First-principles data

- gaseous Zn(OH)(iPr-amd), name: (N,N'-diisopropylacetamidinato)(hydroxo)zinc: ωB97X-D3(BJ) Hirshfeld atomic charge of Zn 0.53 e, Hirshfeld partial charge of the OH fragment -0.35 e, Hirshfeld charge on the N,N'-diisopropylacetamidinato ligand -0.18 e
- monoclinic zirconium dioxide, C-on-O substitution complexed with a vacancy on the O sublattice (C(O)–V(O)), charge -2, on the O site with 4 Zr at 2.15 to 2.27 Å, atom: C with 4 Zr at 2.11 to 2.18 Å and 2 O at 2.64 to 2.73 Å, part of the defect: r2SCAN ΔSCF (remark: such values missed their lab check; less sure, as charge may have moved towards the hole) C 1s BE shift referenced to the C_i defect with charge +4 -11.93 eV, final-state component of the C 1s CLS (vs. C_i with q = +4) -1.69 eV
- isolated neutral Kr–I diatomic system, zero of energy at infinitely separated atoms, lowest electronic state obtained: scalar-relativistic MP2 (remark: not checked against measurements) two-body interaction energy at 2.6 Å separation 1.003 eV, two-body interaction energy at 2.8 Å separation 0.471 eV, two-body interaction energy at 3 Å separation 0.204 eV, two-body interaction energy at 3.25 Å separation 0.052 eV, two-body interaction energy at 3.5 Å separation -0.006 eV
- wurtzite CoO(0001) with 5.7 bridging OH per nm² (a model of cobalt's native oxide), full inhibitor layer of pyridine (bound by pyridine → pyridine*), 1.40 nm² cell, 2.8 molecules per nm²: rev-vdW-DF2//r2SCAN+rVV10 (remark: r2SCAN+rVV10 missed its lab check on layers' densities and losses; the layer with a gap isn't in its best packing; this layer may not form; this method nearly closes the oxide's gap) reaction energy for refilling the vacancy left by the most weakly bound molecule -1.45 eV
- 180° domain wall parallel to (31-40) in SiC (wurtzite, P6_3mc), array of kinks spaced 3.5 cells apart on an IDB*, wall moves as the kinks move, -4% equibiaxial strain in the (0001) plane: r2SCAN+rVV10 d_mean(Si) inside a domain 1.840 Å, average length of the bonds formed by Si at the domain boundary 1.827 Å, mean Si bond length at the transition state for domain-wall motion 1.824 Å
- an extra Co atom in organosilicate glass (SiCOH) with one methyl group to each Si, charge +2, Fermi level at mid-gap, mean over cells' lowest sites: HSE06 on r2SCAN geometries (remark: not checked against measurements; the glass is a bond-switching model) formation energy with μ_Co set to the energy of an isolated Co atom 0.11 eV
- third intermediate in the aqueous cleavage of the Si-N bond of Si(NH2)2F-NHSiH3 (a cluster model of silicon nitride) by acid hydrolysis with H3O⁺, 6 further explicit waters, etchant at 1 mol/L, associative path; at this point: adduct: ωB97M-V/SMD//B3LYP-D4 Si–N(leaving group) Wiberg bond index 0.82, intrinsic atomic orbital (IAO) charge on the Si center 1.84 e, IAO-derived partial atomic charge on the N being displaced -1.18 e, bond order (Wiberg) of the new Si–O linkage 0.75
- Ge [Fd-3m], S on Ge's site at the extrinsic stacking fault on (111), charge 0: r2SCAN (VASP) relaxation volume Ω_rel in the bulk-like region distant from the fault 6.3 Å3
- alpha-aluminum oxide, S-on-O substitution (S(O)), μ_tot(q = +5) = 1 μB, μ_tot(q = +4) = 0 μB: DD-r2SCAN (remark: it has rearranged away from the named sites; an unsure charge correction) mass-weighted displacement ΔQ between charge states +5 and +4 2.24 amu^½ Å, largest atom displacement on changing charge state, +5/+4 0.27 Å
- gas-phase dissociation GaCl2(OMe)⁺ → GaCl(OMe)⁺ + Cl: ωB97M-V//ωB97X-D3(BJ) (remark: not checked against measurements) dissociation energy D_0 1.97 eV
- a-InZnO (In:Zn = 2:1), O atom (neighbours Zn at 1.96 Å (which has 4 O), In at 2.08 Å (5 O), In at 2.11 Å (5 O); 2.92 Å from the defect) at an O vacancy (charge +1; the missing O was bonded to 3 In; nearest metals In at 1.5 Å, In at 1.9 Å, In at 3.4 Å, Zn at 3.5 Å and In at 3.5 Å): LAK on r2SCAN geometries (remark: not checked against measurements; a learned potential made the glass; it may ionize in a larger cell; this form is never the stable one in HSE06) ¹⁷O isotropic hfcc -22.5 MHz, ¹⁷O hyperfine coupling Axx (smallest-magnitude principal value) -15.7 MHz, ¹⁷O hyperfine principal value (intermediate in magnitude) -15.9 MHz, principal ¹⁷O hyperfine coupling constant of largest magnitude -35.8 MHz
- amorphous InGaZnO4 with 6.9 OH groups/nm², N atom (in C6H17N2OZr; bonded to 2 C and Zr) of the adsorbed product of the step O-Zr(NEtMe)3* + H2O → O-Zr(NEtMe)2(OH)* + HNEtMe (earlier: Zr(NEtMe)4 binds at O-H and loses NEtMe as HNEtMe), adsorbed at a surface density of 0.86 × 10¹⁴ per cm²: HSE06 ΔSCF on r2SCAN+rVV10 geometries (remark: its lab check passed, but had no case like this; one small patch, and a learned potential made the glass; the surface is metastable, as it has a lower form; the product may have lower forms) BE(N 1s) relative to E_vac of the surface prior to adsorption (single-line experimental calibration) 402.66 eV
- wurtzite-structure Al0.75Sc0.25N containing 2.08 at.% calcium and 2.08 at.% zirconium relative to total cations, zero external stress, random alloy modelled by one Al34Sc12ZrCaN48 SQS: HSE06 (remark: this method missed its lab check) calculated band-gap energy (counting any defect levels) 4.7 eV
- reaction ZnHF(g) + e⁻ → ZnH⁻(g) + F(g): r2SCAN-D4//ωB97X-D3(BJ) (remark: not checked against measurements) thermochemical threshold at 0 K 4.70 eV
- polar orthorhombic Hf0.5Zr0.5O2 (space group Pca2_1) with 12.5% of the cations replaced by Y and 12.5% by Nb, fully relaxed, one Hf12Zr12Y4Nb4O64 SQS, uniform shift-across (SA) switching path through Pbcm, O passing through the cation planes: r²SCAN (remark: the same calculation in r2SCAN+rVV10 missed its lab check; real films switch at far lower fields) Ec,int from the path's maximum slope, forward direction 15.4 MV/cm, intrinsic coercive field from the maximum slope of the switching path, backward 15.6 MV/cm
- otherwise clean Si0.25Ge0.75(001) 2×1 surface, reaction Cl* + H* → HCl(g) (recombinative desorption) at neighbouring atoms of two dimers in one row (Si-Cl and Si-H), 2.51 nm² simulation cell: transition-state theory on rev-vdW-DF2//r2SCAN+rVV10 (remark: r2SCAN+rVV10 missed its lab check on barriers; one random arrangement of the alloy; the products lie above the transition state; the saddle may be that of another motion) log10 k (k in s⁻¹) at 300 °C -4.5, log10 k (k in s⁻¹) at 400 °C -1.6, log10 k (k in s⁻¹) at 500 °C 0.5
- alpha-quartz SiO2 [P3221], As on Si's site next to P on Si's site, charge +1, spin 1/2, about C1 symmetry, nucleus: O with 1 Si at 1.65 Å and 1 As at 1.72 Å, 1.72 Å from the atom with the most spin: HSE06 (remark: this charge is never the stable one) ¹⁷O A-tensor eigenvalue of smallest magnitude -39.3 MHz, intermediate-magnitude principal value of the ¹⁷O hyperfine tensor -39.5 MHz, ¹⁷O principal hyperfine coupling constant (largest in magnitude) -66.8 MHz, core-polarisation term of the isotropic ¹⁷O HFCC 5.80 MHz
- W at the coincidence interface of Ru(0001) with bcc Ta(110), one solute atom per 0.76 nm², matched at 6:5 surface cells, rotated by 19.5°, Ta strained by 0.2% and -1.8%: r²SCAN (remark: this method missed its lab check; an idealized interface, with no sites tried inside the Ta; the conductor would break within itself first) free-surface minus interface segregation energy per solute atom (Rice-Wang, negative = embrittling), with the solute on the Ta fracture surface 2.19 eV, change in work of separation per unit area (solute on the Ta fracture surface) 0.46 J m-2
- an O vacancy with added 2 H near the interface of monoclinic HfO2(001) on amorphous SiO2, 1.5 Å into the monoclinic HfO2 from interface 1: r²SCAN (remark: one site in one model; this method missed its lab check) r(O-H) at charge +2 0.969 Å, harmonic O-H stretch frequency at charge +2 3703 cm^-1, anharmonically corrected O-H stretching frequency, q = +2 3530 cm^-1, harmonic ω(O-D) at charge state +2 2695 cm^-1, O-D stretch frequency including anharmonicity, defect charge +2 2603 cm^-1
- gas-phase dissociation Mo(cod)(CO)3⁻ → Mo(CO)3⁻ + cod, cod: 1,5-cyclooctadiene: ωB97M-V//ωB97X-D3(BJ) (remark: not checked against measurements) dissociation energy D_0 2.56 eV
- the gas-phase ion-pair formation e⁻ + Y(OMe)2 → Y(OMe)⁺ + OCH3⁻ + e⁻: r2SCAN-D4//ωB97X-D3(BJ) (remark: not checked against measurements) thermochemical threshold at 0 K 8.88 eV
- gas-phase dissociative electron attachment e⁻ + FeCp → Fe⁻ + Cp: PBE0-D3(BJ)//ωB97X-D3(BJ) (remark: not checked against measurements; a ground state's spin is unsure) thermochemical threshold at 0 K 2.45 eV
- bare W(110) slab, reaction [S]* + MoCl5 → Cl* + [S]MoCl4* at a full inhibitor layer of benzenethiol (bound by PhSH → C6H5* + S* + ½ H2; 2.0 per nm²), 1.48 nm² supercell, gas pressure 10 Pa: transition-state theory on rev-vdW-DF2//r2SCAN+rVV10 (remark: not checked against measurements; from a constrained structure, not a true saddle; the product can fall back, so it assumes a further step that takes 1 s; with estimated vibrations) log10(r_net / s⁻¹) per site at 250 °C, competing reactions neglected 0.5, log10(r_net / s⁻¹) per site at 400 °C, competing reactions neglected -1.1, log10(r_net / s⁻¹) per site at 550 °C, competing reactions neglected -3.6
- gas-phase reaction e + BH(CO) → B(CO) + H⁺ + 2e: PBE0-D3(BJ)//ωB97X-D3(BJ) (remark: not checked against measurements) thermochemical threshold at 0 K 17.96 eV
- an interstitial O2 molecule in amorphous In-Ga-Zn oxide (In:Ga:Zn = 1:3:6), charge -2, as a peroxide ion, with O bonded to Zn at 1.92 Å, Ga at 1.93 Å, and O bonded to Zn at 1.98 Å, In at 2.27 Å: r²SCAN (remark: a learned potential made the glass) d(O–O) 1.469 Å, highest harmonic wavenumber of the defect with the host atoms frozen 905 cm^-1, mean Bader atomic charge QB of the specified O atoms -0.71 e
- WCl5 on mixed F/NH-terminated β-Si3N4(0001), 6.0 F and 6.0 NH per nm², non-dissociative adsorption, θ = 0.67 nm⁻²: r2SCAN+rVV10 energy cost of deforming the surface to its adsorbed geometry 0.07 eV, adsorbate deformation energy 0.31 eV, interaction energy of adsorbate and substrate frozen in their adsorbed geometries -1.05 eV, change in nonlocal dispersion energy on adsorption -0.47 eV, ΔZPE_ads 0.02 eV, ω_max of the adsorbate (harmonic) 415 cm^-1
- reactant complex (RC) of the silylation MoCl4(g) + SiHCl3(g) → Mo(SiCl3)Cl3(g) + HCl(g), triplet state: ωB97M-V//ωB97X-D3(BJ) (remark: not checked against measurements) enthalpy relative to the separated reactants at 298 K -13.0 kJ mol⁻¹
- isolated neutral Ni–Ba diatomic system, interaction energy as a fraction of the bare internuclear repulsion, lowest state identified: scalar-relativistic r2SCAN (remark: not checked against measurements) screening function at r = 1.3 Å 0.00189, screening function at r = 1.4 Å 0.00120, screening function at r = 1.5 Å 0.000713, screening function at r = 1.6 Å 0.000375, screening function at r = 1.8 Å -1.23e-05, screening function at r = 2 Å -0.000181
- bare Cu(111), reaction MoO2Cl2 → MoO2Cl* + Cl* at a full inhibitor layer of acetic acid (bound by AcOH → C2H3O2* + ½ H2; 6.7 per nm²), 1.48 nm² cell, gas at 10 Pa: transition-state theory on r2SCAN+rVV10 (remark: not checked against measurements; from a constrained structure, not a true saddle; the inhibitors move aside, over an unknown barrier; the top may be a constrained point on the way into the layer; with estimated vibrations) Ea(from adsorbed state, 400 °C) in the Arrhenius rate law 0.53 eV, log10 of the pre-exponential factor for the reaction from the adsorbed state in s⁻¹ at 400 °C 13.3, log10[k(400 °C)/s⁻¹] for the adsorbed precursor state reacting 9.4, log10 of the back-reaction rate constant in s⁻¹ at 400 °C 5.9, lg(rf / s⁻¹) per site, reverse reaction excluded, T = 400 °C 0.1
- wurtzite AlN with Sc on 8.33% of the cation sites, (0001) film at -3% biaxial strain, one quasi-random Al44Sc4N48 cell: r2SCAN+rVV10 mass density ρ 3.449 g cm⁻³, effective frequency of polar phonons polarized perpendicular to c 702 cm^-1, effective IR-active phonon frequency for E ∥ c 638 cm^-1
- H2O2-induced oxidation in water of the In–P linkage in an In(OH)2(H2O)–PH2 cluster representing InP, reactants plus 3 explicit H2O, etchant conc. 1 M, multistep oxidative route: ωB97M-V/C-PCM//B3LYP-D4 (remark: this method missed its lab check; includes the metal's uptake of water; the metal may hold too few waters) Gibbs energy of the fourth intermediate relative to the separated reactants (with the bond whole and a new group other than water on the metal after the oxidant has split, 25 °C) -338.8 kJ/mol, G_rel of the fifth TS (2 H transfers) at 25 °C, referenced to the free reactants -302.2 kJ mol⁻¹, Gibbs energy of the fifth intermediate relative to the separated reactants (with the bond whole and a new group other than water on the metal after the oxidant has split, 25 °C) -317.8 kJ/mol, G(TS6, In-P breaking) − G(separated reactants) at 25 °C -284.2 kJ mol⁻¹, relative free energy of the product complex (PC) at 25 °C, with the sum of the isolated reactants set to zero -354.2 kJ mol⁻¹
- the reaction N2* → 2 N* on Ru(0001) precovered with 11.8 F per nm², 1.02 nm² cell: rev-vdW-DF2 (remark: this method missed its lab check on clean surfaces' barriers) Ea from the adsorbed reactant 3.44 eV, activation barrier for the back reaction starting from separately adsorbed products 3.45 eV, transition-state energy referenced to the vapour-phase reactant 3.04 eV, transition-state energy relative to that on the clean surface, both referenced to the gas phase 2.35 eV